DFT results

With HSE06 hybrid DFT, we obtain for a •Si≡C3 center with H added close to the SiO2/4H-SiC{0001} interface of model 3 (depth 0.7 Å in the 4H-SiC, SiO2 on Si-face (0001), interface 1) (remark: one site in one model; a lower structure may be missing; this method missed its lab check) a binding energy (positive if bound) relative to interstitial H 5.0 Å into the 4H-SiC (Fermi level at the VBM of 4H-SiC) of 0.51 eV, a binding energy (positive if bound) relative to interstitial H 5.0 Å into the 4H-SiC (Fermi level at mid-gap of 4H-SiC) of 3.62 eV and a binding energy (positive if bound) relative to interstitial H 5.0 Å into the 4H-SiC (Fermi level at the CBM of 4H-SiC) of 2.35 eV.